Simulation summary

Task: estimate the optB88-vdW//r²SCAN+rVV10 result for an inhibitor layer of (3-aminopropyl)triethoxysilane (bound by APTES + H* → SiC7H18NO2* + C2H6O) on methylated a-SiO2 (SiOCH model) with 2.8 Si-CH3 and 1.4 OH per nm² (1.45 nm² cell) (remark: r2SCAN+rVV10 missed its lab check on layers' densities and losses; another form might fill its gaps; one patch of a glass that a learned potential made; the slab may have a lower form; this layer may not form).
Answer: stepwise reaction energy per added molecule for a coverage increase from 0 to 0.7 molecules/nm² -1.16 eV and stepwise reaction energy per added molecule for a coverage increase from 0.7 to 1.4 molecules/nm² 0.18 eV

Q: What does CCSD(T)//ωB97X-D3(BJ) give for gaseous Co(SiCl3) (name: (trichlorosilyl)cobalt) (remark: not checked against measurements)?
A: The ionization energy without geometry relaxation is 8.48 eV and the electron affinity at the fixed neutral geometry is 1.47 eV.

Q: What does ωB97X-D3(BJ) give for gaseous Mo(NtBu)⁺ (quartet, cation of: (tert-butylimido)molybdenum)?
A: The E_ZPE is 3.451 eV.

Q: What does RPBE give for Ru solute atom at the [1-10]-axis Σ11 symmetric tilt CSL boundary on the (113) plane of fcc Cu (one solute atom per 0.85 nm²) (remark: the same calculation in r2SCAN missed its lab check)?
A: The solute segregation energy to the lowest-energy site from a substitutional site in bulk Cu (negative if bound) is 0.03 eV.

Task: estimate the LAK ΔSCF on r²SCAN geometries result for an O atom (of a hydroxyl; neighbours In at 2.24 Å (which has 6 O), In at 2.31 Å (5 O), In at 2.33 Å (6 O); H at 0.982 Å; 0.98 Å from the defect) at interstitial H (charge -1; as a hydroxyl; nearest metals In at 2.4 Å, In at 2.6 Å, In at 2.6 Å, Ga at 2.7 Å and In at 3.0 Å) in a-InGaZnO (In:Ga:Zn = 5:1:3) (remark: a learned potential made the glass; the structure isn't a minimum in HSE06; it may ionize in a larger cell; metals trap two of the electrons, and in HSE06 such forms are almost never as stable as charge +1; without the cell's charged background, about 0.2 eV higher per unit of positive charge).
Answer: XPS chemical shift ΔEb of the O 1s level relative to its mean in the defect-free film 1.20 eV

Task: estimate the r²SCAN ΔSCF result for a Zn atom (with a share of the trapped electrons; neighbours O at 1.88, 2.14 and 2.14 Å; nearest metal In at 2.60 Å; 3.89 Å from the defect) at an O vacancy holding one H (charge -1; as H on metal; the missing O was bonded to 1 In and 2 Ga; nearest metals Ga at 1.6 Å, In at 2.3 Å, Ga at 2.6 Å, Zn at 3.5 Å and Ga at 3.5 Å) in low-density a-InGaZnO4 (ρ = 5.53 g/cm³) (remark: not checked against measurements; a learned potential made the glass; metals trap two of the electrons, and in HSE06 such forms are almost never as stable as charge +1; includes a lasting rearrangement of the glass; without the cell's charged background, about 0.2 eV higher per unit of positive charge).
Answer: XPS chemical shift ΔEb of the Zn 2p level relative to its mean in the defect-free film 0.01 eV

Task: estimate the rev-vdW-DF2 result for the (100) surface plane of tungsten disilicide (WSi2) in I4/mmm, #139 (axes: 3.2 × 3.2 × 7.9 Å) (remark: not checked against measurements).
Answer: γ_surf 2.9 J/m^2

Task: estimate the DD-PBE0 + transition-state theory with r²SCAN prefactors result for an O vacancy holding two H in amorphous In-Zn oxide (In:Zn = 5:1) (mean over sites) (remark: a learned potential made the glass; not checked against measurements).
Answer: log10(rate/s⁻¹) at T = 100 °C, metal-bound H hopping to another metal by the lowest-barrier path, charge 0 3.7, log10(rate/s⁻¹) at T = 250 °C, metal-bound H hopping to another metal by the lowest-barrier path, charge 0 6.4 and log10(rate/s⁻¹) at T = 400 °C, metal-bound H hopping to another metal by the lowest-barrier path, charge 0 7.9

Q: What does ωB97M-V//ωB97X-D3(BJ) give for the gas-phase dissociation SiMe2(OSiMe3)2⁺ → CH3Si(O)(CH3)OSi(CH3)3 + SiMe3⁺ (parent molecule: octamethyltrisiloxane) (remark: not checked against measurements)?
A: The E_diss at 0 K is 3.09 eV.

Task: estimate the transition-state theory on r²SCAN+rVV10 result for one H2O molecule in a-Si:H with 10 at.% H (H12Si108 model) (at one cell's bottleneck, in a ring of 10 Si atoms, centred 1.92 Å from the nearest atom of the undisturbed glass, closest contact O to Si 1.86 Å) (remark: not checked against measurements; a learned potential made the glass; may hold only below about 10^4 Pa; for the intact gas, which may also react with the glass; the gas is partly an ion, which semilocal DFT favours; a lower path may be missing; uncertain by an order of magnitude or more; a real film may be far more permeable).
Answer: decimal logarithm of the permeability P (mol m⁻¹ s⁻¹ Pa⁻¹) of that simulation cell in the dilute-gas limit at 25 °C -70.1

Task: estimate the HSE06 ΔSCF on r²SCAN+rVV10 geometries result for a Cl atom (bonded to Si, and to Hf of the surface; one of 2 alike) of intact adsorbed SiCl4 on bare monoclinic HfO2(-111) (coverage 0.76 per nm²) (remark: not checked against measurements; at best metastable, as a reacted form is lower).
Answer: Cl 2p3/2 core-level shift (CLS) from the line of Cl bound to Si in gas-phase SiCl4 -2.29 eV

Q: What does ωB97M-V/SMD//B3LYP-D4 give for the reaction of SiCl2(OH)-Cl with aqueous H3O⁺ that breaks the Si-Cl bond by acid hydrolysis (3 further explicit waters, etchant at 1 mol/L, associative path) (remark: this method missed its lab check; probably too high, as the hydronium must stay beside the bond)?
A: The gas-phase electronic contribution to the activation free energy at 25 °C is 50.6 kJ mol⁻¹, the continuum solvation term of the activation Gibbs energy ΔG‡ at 25 °C is -50.2 kJ mol⁻¹, the ZPE correction to the activation free energy at 25 °C is 12.9 kJ mol⁻¹, the ΔH_therm contribution to ΔG‡(25 °C) is -4.6 kJ mol⁻¹ and the entropy term (-TΔS) of the free energy barrier at 25 °C is 62.6 kJ mol⁻¹.

Task: estimate the HISS result for interstitial H in amorphous In-Ga-Zn oxide (In:Ga:Zn = 1:1:4) (mean over sites) (remark: a learned potential made the glass; not checked against measurements).
Answer: Ec − E(+1/-1) (q = -1: hydride only) -0.45 eV

Task: estimate the r²SCAN + transition-state theory with a kT/h prefactor result for a germanium dangling bond with two Si back-bonds and one Ge back-bond near the SiO2/Si0.5Ge0.5(001) interface, Si0.5Ge0.5 relaxed (1.4 Å into the Si0.5Ge0.5 from interface 1, total charge 0, reaction: Ge• + H2 → Ge-H + H) (remark: one path at one site in one model; the released atom ends up bonded, not free; the same calculation in HSE06 missed its lab check).
Answer: log10 kf (kf in s⁻¹, ZPE-corrected) at 125 °C -1.9, log10 kf (kf in s⁻¹, ZPE-corrected) at 400 °C 4.4, log10 of the reverse-reaction rate per second with zero-point vibrational energy correction, 125 °C 3.5 and log10 of the reverse-reaction rate per second with zero-point vibrational energy correction, 400 °C 7.6

Q: What does PBEsol on HSE06 geometries give for O on C's site next to a vacancy of Si in 4H-SiC in P63mc (4H polytype, charge 0, spin 1, on the hexagonal site of C and the quasi-cubic site of Si, about Cs symmetry, nucleus: Si with 4 C at 1.82 to 1.90 Å, 1.82 Å from the atom with the most spin, mean of 2 alike, the higher in isotropic coupling's size of 2 such) (remark: the isotropic part lacks core polarization)?
A: The isotropic part of the ²⁹Si hyperfine tensor is 10.8 MHz and the ²⁹Si anisotropic hyperfine parameter b (with A∥ = a + 2b) is 0.04 MHz.

Q: What does r²SCAN-D4//ωB97X-D3(BJ) give for the reaction Ti(CH3)Cl3(g) + Si2H6(g) → Ti(SiH3)Cl3(g) + SiH3CH3(g) (remark: not checked against measurements; a lower saddle may exist)?
A: The activation enthalpy at 298 K relative to the separated reactants on the singlet surface is 135.2 kJ mol⁻¹.

Task: estimate the RPBE result for the fcc Ir(111) / Mo-terminated A15 Mo3Al(001) junction (listed from the bottom up, matched at 15:4 surface cells, strained by up to 1.5%, each crystal's close-packed rows turned from the last one's by 14°) (remark: the same calculation in r2SCAN missed its lab check; an idealized interface).
Answer: Wa for Mo3Al over Ir 4.49 J/m^2

Task: estimate the detailed balance with unit sticking on optB88-vdW//rev-vdW-DF2 result for Mo/N-terminated β-Mo2N(001) with adsorbed MoOCl2 (remark: the same calculation in rev-vdW-DF2 missed its lab check on binding energies; some starts fell apart, so it may be short-lived).
Answer: desorption rate constant at 200 °C, log10(k/s⁻¹) -33.2, desorption rate constant at 300 °C, log10(k/s⁻¹) -24.1 and desorption rate constant at 400 °C, log10(k/s⁻¹) -17.8

Q: What does HSE06 on r²SCAN geometries give for an O atom (bonded to 3 In and 1 Ga; 2.81 Å from the defect) at an O vacancy holding two H (charge 0; as two H on metals; the missing O was bonded to 1 In and 3 Zn; nearest metals Zn at 1.9 Å, Zn at 1.9 Å, In at 2.1 Å, Zn at 2.2 Å and In at 3.6 Å) in a-InGaZnO (In:Ga:Zn = 5:1:6) (remark: such values missed their lab check; a learned potential made the glass; the sign means little, as η is near 1)?
A: The electric quadrupole coupling constant C_Q of the O-17 nucleus is 3.20 MHz.

Q: What does DD-r²SCAN give for the osmium interstitial in silicon-I (net spin 1 μB at charge +1 and 2 μB at charge 0) (remark: such barriers missed their lab check, and real ones can be far lower)?
A: The activation barrier for capture of a hole at charge 0, Marcus model is 0.89 eV.

Q: What does PBE0-D3(BJ)//ωB97X-D3(BJ) give for the gas-phase ion-pair formation e⁻ + TeH(SMe) → Te(SMe)⁺ + H⁻ + e⁻ (remark: not checked against measurements; a ground state's spin is unsure)?
A: The reaction threshold energy from thermochemistry at 0 K is 10.01 eV.

Q: What does PBEsol give for a perovskite (BaTiO3)_8 cell with 1 O missing and Y occupying 2 of the Ti positions (lowest arrangement found, stress-free, space group P1, pseudocubic axes a ≤ b ≤ c) (remark: not checked against measurements)?
A: The cell parameter a is 4.083 Å, the lattice constant b is 4.086 Å, the lattice constant c is 4.112 Å, the volume per formula unit is 68.59 Å3, the mean metal–anion–metal bridging angle between octahedra is 169.7 degrees and the largest deviation of α, β or γ from 90° is 0.3 degrees.

Task: estimate the PBEsol + Boltzmann transport with a constant relaxation time result for PbNb3S6 in P63/mcm (r2SCAN structure) (remark: the same calculation in r2SCAN missed its lab check on Hall coefficients for a constant mean free path; so anisotropic that a polycrystal's value can lie far from the mean).
Answer: ordinary low-field Hall coefficient RH for B ∥ a at 295 K (negative for electrons) 5.83 ×10⁻¹⁰ m³/C, ordinary Hall resistivity per unit field ρH/B at 295 K for weak B along c (negative for electron-like conduction) 14.7 ×10⁻¹⁰ m³/C and ordinary Hall coefficient R0 in the weak-field limit at 295 K, averaged over directions (negative for electron-like carriers) 8.78 ×10⁻¹⁰ m³/C

Q: What does B3LYP-D4/C-PCM give for OH⁻ attack on a Si(GeH3)2(OH)-GeH3 cluster representing SiGe with Si–Ge bond rupture in aqueous medium (3 further explicit waters, etchant at 1 mol/L, associative path) (remark: this method missed its lab check; ωB97M-V's barriers for Ge and SiGe are far above those from measured etch rates)?
A: The Gibbs free energy increase at 25 °C between the two points that define the ωB97M-V barrier is 70.8 kJ mol⁻¹.